Computed values

Zn diffusion in bulk hcp Ru; DFT (PBEsol) (remark: the same calculation in r2SCAN missed its lab check); excess energy of Zn on a substitutional site over the most favorable Zn configuration there 0.00 eV; relative stability of the Zn_Ru–V_Ru pair (energy above the most stable Zn state there) 2.76 eV